Simulation summary

According to r2SCAN ΔSCF, Sn on Si's site next to a vacancy of Si in α-quartz SiO2 (P3221) (charge 0, atom: O with 2 O at 1.44 to 1.48 Å, part of the defect) (remark: such values missed their lab check) has an O 1s BE shift due to initial-state effects, relative to the perfect lattice of 5.00 eV.
At the DFT-r2SCAN level, an aluminum–fluorine defect pair (AlZr–FO) in m-zirconium(IV) oxide (in its lowest form at each charge) (remark: not checked against measurements) shows a relaxation volume of the defect with charge 0 of -2.5 Å³, a biaxial strain coefficient of the formation energy, (001) plane, tensile strain positive, charge state q = 0 of 147 meV/% and a strain derivative of the defect formation energy under uniaxial tension along [100], charge state 0 of 12 meV/%.
According to r2SCAN-D4//ωB97X-D3(BJ), the gas-phase dissociative ionization e⁻ + InH2(NHMe) → InH(NHMe)⁺ + H + 2 e⁻ (remark: not checked against measurements) has a thermochemical threshold at 0 K of 9.57 eV.
At the DFT-PBEsol level, an isolated Ir adatom at an Ta-alloyed A-type step edge on Ir(111) (Ta in alternate edge sites) (remark: the same calculation in r2SCAN+rVV10 missed its lab check on metal adatoms; the added element's arrangement is assumed) shows an atomic adsorption energy at the ascending step edge, relative to the free atom (negative if bound) of -8.145 eV.
At the HSE06 at r2SCAN's lattice level, N on O's site next to N on O's site in alpha-Al2O3 (R-3c) (charge 0, C1 symmetry) shows a N–N bond length at the defect of 1.653 angstrom.
At the r2SCAN+rVV10 level, the removal of one surface atom as CuI(g) on I-covered Cu(100) at a coverage of 7.9 I atoms/nm², starting from the clean surface (1.01 nm² cell) (remark: not checked against measurements; a rebuilt layer, which a real surface needn't reach; an upper bound) shows an energy cost of removal at the easiest site found, with any ligands abstracted from the surface of 3.08 eV.
According to DFT-r2SCAN, an In atom (bonded to 6 O; 3.88 Å from the defect) at an O vacancy (charge 0; the missing O was bonded to 2 In and 2 Ga; nearest metals In at 1.9 Å, Ga at 2.2 Å, In at 2.3 Å, Ga at 2.4 Å and In at 2.9 Å) in a-InGaZnO (In:Ga:Zn = 3:2:1) (remark: such values missed their lab check, which had only other elements; a learned potential made the glass; the sign means little, as η is near 1) has a ¹¹⁵In nuclear quadrupole coupling constant (C_Q) of -308 MHz and an asymmetry η_Q of the quadrupole coupling tensor of 0.99.
According to (RPA+rSE)@PBEsol//r2SCAN+rVV10, the reaction O(surface) + H2S(g) → S(surface) + H2O(g) on initially bare bixbyite In2O3(111), after replacing 1.7 O per nm² by S (1.78 nm² cell) (remark: not checked against measurements) has an integral reaction energy at this coverage, averaged from zero coverage of -0.98 eV.
At the HSE06 on r2SCAN geometries level, an O atom (bonded to 3 In; 2.79 Å from the defect) at interstitial H (charge -1; as a hydroxyl; nearest metals Zn at 2.4 Å, In at 2.6 Å, In at 2.6 Å, In at 3.0 Å and In at 3.0 Å) in a-InGaZnO (In:Ga:Zn = 4:2:3) (remark: such values missed their lab check; a learned potential made the glass; it may ionize in a larger cell; metals trap two of the electrons, and in HSE06 such forms are almost never as stable as charge +1; includes a lasting rearrangement of the glass) shows a ¹⁷O quadrupolar coupling constant C_Q of 5.82 MHz.
According to r2SCAN on HSE06 geometries, arsenic on the aluminum site (AsAl) in AlN (aluminium nitride) (charge -1, spin 1/2, about Cs symmetry, nucleus: N with 4 Al at 1.88 to 1.90 Å, 3.33 Å from the atom with the most spin, mean of 2 alike) (remark: this charge is never the stable one) has an e²Qq/h (¹⁴N) of 0.13 MHz and a spin-up minus spin-down electron count in the atom's Voronoi cell of 0.024 electrons.
According to PBE0-D3(BJ)/SMD//B3LYP-D4, the aqueous cleavage of the B-O bond of B(OH)2-OSi(OH)3 (a cluster model of borosilicate glass) by NH2O⁻ (3 further explicit waters, etchant at 1 mol/L, associative path) (remark: this method missed its lab check) has a complexation free energy at 25 °C (reactant complex minus separated reactants) of -43.4 kJ/mol, a ΔG of TS1 for B-O bond formation at 25 °C with respect to the separate reactants of -6.0 kJ/mol, a free energy of the adduct intermediate relative to the isolated reactants at 25 °C of -42.9 kJ/mol, a G_rel(TS2) at 25 °C (B–O bond rupture, isolated reactants = 0) of 5.5 kJ/mol and a ΔG of the product complex vs. separated reactants (25 °C) of -6.7 kJ/mol.
At the HISS level, oxygen vacancy (V_O) close to the interface between amorphous Al2O3 and amorphous In3GaZn2O8 (1.3 Å into the amorphous In3GaZn2O8 from interface 1, total charge 0, reaction: the O vacancy + H2 → 2 H on its cations) (remark: one path at one site in one model; an end point may not be fully relaxed; not checked against measurements) shows an E_a,fwd of 0.68 eV, a reverse energy barrier of 1.67 eV and a ΔE = E_final − E_initial of -0.99 eV.
According to scalar-relativistic ωB97M-V, an isolated neutral Na–V atom pair (lowest electronic state found, relative to the separate atoms) (remark: not checked against measurements) has an interaction energy at a separation of 1.6 Å of 4.602 eV, an interaction energy at a separation of 1.8 Å of 2.206 eV, an interaction energy at a separation of 2 Å of 0.775 eV, an interaction energy at a separation of 2.2 Å of -0.065 eV, an interaction energy at a separation of 2.4 Å of -0.526 eV and an interaction energy at a separation of 2.6 Å of -0.752 eV.
At the harmonic transition-state theory on optB88-vdW//rev-vdW-DF2 level, dissociation of adsorbed SiH3Cl into SiH2Cl* and H* on Si-terminated Mo3Si(110) (remark: the same calculation in rev-vdW-DF2 missed its lab check on barriers) shows a log10 of the forward rate constant in s⁻¹ at 200 °C of 10.5, a log10 of the forward rate constant in s⁻¹ at 300 °C of 11.0, a log10 of the forward rate constant in s⁻¹ at 400 °C of 11.4 and a log10 of the reactive sticking coefficient at 300 °C of 0.0.
According to ωB97M-V/SMD//B3LYP-D4, the reaction in which the HF2⁻ anion, accompanied by the NH4⁺ cation, splits the Si–O bond of Si(CH3)3–OSiH3 (a cluster model of a low-permittivity organosilicate) in water (3 further explicit waters, etchant at 1 mol/L, its parts already together, direct path with no adduct) (remark: this method missed its lab check) has a complexation free energy at 25 °C (reactant complex minus separated reactants) of 36.4 kJ/mol, a transition-state free energy relative to infinitely separated reactants at 25 °C (Si–F bond forms as Si–O bond breaks, with H transfer) of 73.5 kJ/mol and a ΔG of the product complex vs. separated reactants (25 °C) of 20.8 kJ/mol.
According to unimolecular rate theory on PBE0-D3(BJ), gaseous Al(C2H5)Br2 (10 Pa in 100 Pa of N2) (remark: the same calculation in ωB97M-V missed its lab check on main-group rates) has a log10 of the summed rate of all one-step unimolecular decomposition pathways in s⁻¹ at 100 °C of -8.4, a log10 of the summed rate of all one-step unimolecular decomposition pathways in s⁻¹ at 200 °C of -4.0, a log10 of the summed rate of all one-step unimolecular decomposition pathways in s⁻¹ at 300 °C of -1.0, a log10 of the summed rate of all one-step unimolecular decomposition pathways in s⁻¹ at 400 °C of 1.0 and a temperature at which the total single-step unimolecular decomposition rate constant reaches 0.01 s⁻¹ of 265 °C.
At the binary-encounter-Bethe (BEB) theory on Hartree-Fock orbitals with an ωB97M-V threshold level, gaseous Si(OH)(OtBu) (name: (tert-butoxo)(hydroxo)silicon) (remark: not checked against measurements) shows an electron collisional ionisation rate coefficient in a Maxwellian plasma with kT_e = 2 eV of 3.5e-16 m³/s, an electron collisional ionisation rate coefficient in a Maxwellian plasma with kT_e = 3 eV of 2.8e-15 m³/s, an electron collisional ionisation rate coefficient in a Maxwellian plasma with kT_e = 5 eV of 1.9e-14 m³/s and an electron collisional ionisation rate coefficient in a Maxwellian plasma with kT_e = 10 eV of 1e-13 m³/s.
At the LDA on r2SCAN+rVV10 geometries level, a free-standing (-111) film of 5 cation layers cut from monoclinic (P21/c) Hf0.5Zr0.5O2 (Hf and Zr in alternate planes, 1×2 cell, bare) (remark: not checked against measurements) shows an E_surf (mean of both faces) of 1.34 J/m2, a total energy relative to the bulk m-phase (P21/c) of 368.1 meV per cation and a magnitude of the vacuum-level step across the film of 0.00 eV.
At the r2SCAN ΔSCF on r2SCAN+rVV10 geometries level, a Si atom (in H8NSi3; bonded to 2 H and N, and to O of the surface) of reacted trisilylamine (split into H8NSi3 (on O and Zn) and H (on Ga)) on pristine am-InGaZnO4 surface (coverage 0.86 per nm²) (remark: not checked against measurements; one small patch, and a learned potential made the glass; other products may be lower) shows a Si 2p3/2 core-level shift (CLS) referenced to Si coordinated by 3 H and N in gas-phase SiH3(NSi2H6) of 0.51 eV, an initial-state part of the Si 2p3/2 shift (relative to Si bonded to 3 H and N in gaseous SiH3(NSi2H6)) of 1.56 eV and a final-state (screening) part of the Si 2p3/2 shift (relative to Si bonded to 3 H and N in gaseous SiH3(NSi2H6)) of -1.05 eV.
At the PBEsol on rescaled r2SCAN geometries level, a freestanding 1.76-nm-thick (111)-oriented thin film of Rh (elemental rhodium) (Fm-3m) (8 atomic layers, with 8 H atoms/nm² adsorbed in an ordered layer on the top face, 300 K, current along [1-21]) (remark: not checked against measurements; functionals differ widely on its moments; for the clean film: the relaxation wasn't fully converged) shows a fraction of the adsorbate-free film's ballistic conductance along the same lattice direction of 0.971.
At the rev-vdW-DF2 level, subsurface N interstitial at the Si-terminated (112) surface of tetragonal MoSi2 (1.2 N atoms/nm², most stable site 2.15 to 4.3 Å deep) shows a wavenumber ν̃ of the lowest of three localised nitrogen vibrations in a static lattice of 439 cm⁻¹, a middle of the three vibrational frequencies of N (host atoms fixed) of 564 cm⁻¹ and a largest of the three nitrogen vibration frequencies in the rigid-lattice approximation of 749 cm⁻¹.
At the PBEsol on r2SCAN+rVV10 geometries level, a shorted capacitor of polar (Pca21) HfO2 (001) between Mo(110) electrodes (8 cation planes thick, bcc Mo strained to fit the film, abrupt single-domain model, polarization counted from cubic fluorite) (remark: not checked against measurements) shows an out-of-plane electric field in the film (negative when opposite to the polarization) of 1.2 MV/cm.
According to DFT-r2SCAN, Sn on Si's site next to interstitial C in diamond cubic Si (Fd-3m) (charge +1, Cs symmetry, local vibrational mode: the highest of 2) has a Δω_harm (¹²C→¹³C at defect C) of -31.7 cm⁻¹.
According to DFT-r2SCAN, a Ga atom (neighbours O at 1.90, 1.90, 1.94, 1.95 and 1.95 Å; nearest metal Ga at 2.89 Å; 4.53 Å from the defect) at an O vacancy (charge +1; the missing O was bonded to 1 In, 2 Ga and 1 Zn; nearest metals Ga at 1.7 Å, Zn at 2.0 Å, Ga at 2.3 Å, In at 2.4 Å and Ga at 3.5 Å) in a-InGaZnO (In:Ga:Zn = 1:4:1) (remark: a learned potential made the glass; this form is never the stable one in HSE06) has a site-projected s spin magnetisation (PAW sphere) of 0.003 electrons, a p component of the local spin magnetization in the PAW sphere of 0.003 electrons and a d contribution to the atomic spin moment inside the PAW sphere of 0.001 electrons.